Q: What does Boltzmann equation in r2SCAN give for Gd<sub>2</sub>HfO<sub>5</sub> (space group Cmcm) (remark: without scattering by spins)?
A: The r2SCAN Boltzmann-transport lattice thermal conductivity anisotropy (highest/lowest direction) at 300 K is 1.71, the smallest principal value of the lattice thermal conductivity tensor at 300 K calculated with the r²SCAN functional is 6.55 W/m-K and the average lattice thermal conductivity at 300 K from the Boltzmann transport equation with r2SCAN is 9.15 W/m-K.

Q: What does Boltzmann equation in r2SCAN+rVV10 give for Ca2BiScO6 (space group P21/c)?
A: The r2SCAN Boltzmann-transport lattice thermal conductivity anisotropy (highest/lowest direction) at 300 K is 1.16, the lattice contribution to the thermal conductivity along the least conducting axis at 300 K, calculated by solving the BTE with the r²SCAN functional is 4.23 W/m-K, the mode-averaged phonon linewidth normalized by frequency at 300 K in r2SCAN with van der Waals corrections is 2.4 % and the average lattice thermal conductivity at 300 K from the Boltzmann transport equation with r2SCAN is 4.46 W/m-K.

Q: What does Boltzmann equation in r2SCAN+rVV10 give for Ga<sub>2</sub>BiAs (space group I-42d) (remark: without scattering by electrons)?
A: The r2SCAN Boltzmann-transport lattice thermal conductivity anisotropy (highest/lowest direction) at 300 K is 1.10, the lattice contribution to the thermal conductivity along the least conducting axis at 300 K, calculated by solving the BTE with the r²SCAN functional is 10.40 W/m-K and the direction-averaged lattice thermal conductivity κ<sub>L</sub> at 300 K from dispersion-corrected r2SCAN is 11.09 W/m-K.

Task: estimate the Boltzmann equation in r2SCAN+rVV10 result for Mg4CdSe5 (space group P3m1).
Answer: r2SCAN Boltzmann-transport lattice thermal conductivity anisotropy (highest/lowest direction) at 300 K 2.72, lattice contribution to the thermal conductivity along the least conducting axis at 300 K, calculated by solving the BTE with the r²SCAN functional 3.68 W/m-K, average phonon linewidth-to-frequency ratio at 300 K from the Boltzmann transport equation with r2SCAN 1.11 % and average lattice thermal conductivity at 300 K from the Boltzmann transport equation with r2SCAN 7.90 W/m-K

Task: estimate the Boltzmann equation in r2SCAN result for ZnAlSbTe (space group R3m).
Answer: r2SCAN Boltzmann-transport lattice thermal conductivity anisotropy (highest/lowest direction) at 300 K 1.12, lattice contribution to the thermal conductivity along the least conducting axis at 300 K, calculated by solving the BTE with the r²SCAN functional 14.38 W/m-K, mean relative phonon linewidth at 300 K (r2SCAN) 0.7 % and average lattice thermal conductivity at 300 K from the Boltzmann transport equation with r2SCAN 15.53 W/m-K

Q: What does Boltzmann equation in r2SCAN give for In<sub>6</sub>IrO<sub>12</sub> (space group R-3) (remark: without scattering by spins)?
A: The r2SCAN Boltzmann-transport lattice thermal conductivity anisotropy (highest/lowest direction) at 300 K is 1.38, the lattice contribution to the thermal conductivity along the least conducting axis at 300 K, calculated by solving the BTE with the r²SCAN functional is 3.36 W/m-K and the Tr(κ<sub>L</sub>)/3 (r2SCAN, T = 300 K) is 3.79 W/m-K.

Q: What does Boltzmann equation in r2SCAN give for Ba2W3O10 (space group C2/m) (remark: without scattering by electrons)?
A: The r2SCAN Boltzmann-transport lattice thermal conductivity anisotropy (highest/lowest direction) at 300 K is 1.21, the smallest principal value of the lattice thermal conductivity tensor at 300 K calculated with the r²SCAN functional is 2.12 W/m-K and the average lattice thermal conductivity at 300 K from the Boltzmann transport equation with r2SCAN is 2.31 W/m-K.

Task: estimate the Boltzmann equation in r2SCAN result for K<sub>3</sub>LiIrO<sub>4</sub> (space group C2/c) (remark: without scattering by spins).
Answer: r2SCAN Boltzmann-transport lattice thermal conductivity anisotropy (highest/lowest direction) at 300 K 2.09, lattice contribution to the thermal conductivity along the least conducting axis at 300 K, calculated by solving the BTE with the r²SCAN functional 1.05 W/m-K and Tr(κ<sub>L</sub>)/3 (r2SCAN, T = 300 K) 1.56 W/m-K